DFT results

* Sc3Se2S2 (C2/m): r2SCAN meta-GGA phonon-limited resistivity at 300 K along the best direction in r2SCAN 25.59 μΩ cm, ratio of the highest to the lowest resistivity by direction in r2SCAN 1.80, phonon-limited resistivity at 77 K by Ziman's formula in r2SCAN 3.78 μΩ cm, rise of the phonon-limited resistivity with temperature at 300 K in r2SCAN 0.383 % per K, Drude lifetime of the electrons at 300 K in r2SCAN 15.2 fs, plasma energy in r2SCAN 3.13 eV
* K2CuP (Cmcm): r2SCAN meta-GGA density 2.76 g/cm³, energy above competing phases -28 meV/atom, cohesive energy 2.68 eV/atom
* ZnMg14SrO16 (#123): HSE06 hybrid DFT calculated band gap 4.55 eV
* Fe10V2Tb (#71): r2SCAN meta-GGA (remark: 4f moments left out) largest atomic moment 2.87 μB, magnetisation 1.32 T, size of the spin polarisation at Fermi level 23 %; vs lab value: Fe10V2Tb (ThMn12 type, I4/mmm): saturation moment per atom 0.609 μB (4.2 K)
* antifluorite SnMg2, (331) face: r2SCAN meta-GGA surface energy 0.65 J/m²
* ZnHg2Te3 (#44), (010) face: r²SCAN+rVV10 ionization energy 5.17 eV
* Ga2Ag2TeSe3 (#5): AMSET without the carriers' screening of phonons (r²SCAN's bands fitted to HSE06's, with spin-orbit coupling) share of polar phonons in the pure crystal's scattering of holes at 600 K 94 %, ratio of the best axis's peak power factor with holes at 600 K by AMSET to the worst axis's at that doping 1.1, peak power factor with holes at 600 K by AMSET along the best axis 9.1 μW/(cm K²), conductivity with 10¹⁹ holes per cm³ at 600 K by AMSET 28 S/cm, mobility with 10¹⁹ holes per cm³ at 600 K by AMSET 17 cm²/(V s)
* ZnHg2MgS4 (#82): r²SCAN+rVV10 shear modulus 19 GPa, Young's modulus 53 GPa
* TaCuO3 (#12): HSE06 hybrid DFT lattice thermal conductivity in its best direction at 300 K by the Boltzmann equation in HSE06 6.95 W/(m K), rise in the lattice thermal conductivity in HSE06 at 300 K with one isotope of each element 0.23 %
* PtCuGa4 (P4/mmm): DFT (PBEsol) bulk modulus 107 GPa
* AlInCu2SeS3 (#1): derived from AMSET without the carriers' screening of phonons (r²SCAN's bands fitted to HSE06's, with spin-orbit coupling), and from the phonons' Boltzmann equation (r²SCAN) peak figure of merit with holes at 600 K for the lattice scaled from 300 K 0.348
* ZnCd2S3 (#36): r2SCAN meta-GGA formation energy -0.86 eV per atom
* Be2Si2Sb3P (#5): PBEsol, with the gap widened to HSE06's electronic permittivity with the gap widened to HSE06's 11.6, static permittivity with the gap widened to HSE06's 12.3
* Pd6HfSc (#123): r2SCAN meta-GGA contrast of the reflectance between polarisations at 555 nm 0 points
* alpha-SnS (#62): r2SCAN meta-GGA electron-phonon coupling λ with 0.05 electrons per atom in r2SCAN 0.57, logarithmic mean energy of the phonons that couple with 0.05 electrons per atom in r2SCAN 11.3 meV, superconducting temperature by anisotropic theory with 0.05 electrons per atom in r2SCAN 2.5 K, superconducting temperature with 0.05 electrons per atom in r2SCAN 2.3 K
* PaDyO4 (#123): HSE06 hybrid DFT (remark: 4f levels left out) calculated band gap 4.04 eV